DFT results

r2SCAN predicts that BaPtGe (barium platinum germanide) in #198 (temperature: 1480, phases: melt) has a ρ$_{liq}$ (1480 K, AIMD) of 7.25 g/cm³, a mean atomic diffusivity D in the liquid phase (AIMD, 1480 K) of 1.9 10⁻⁵ cm²/s and an electronic density of states at the Fermi level of the liquid at 1480 K from ab initio molecular dynamics of 0.50 per eV and atom.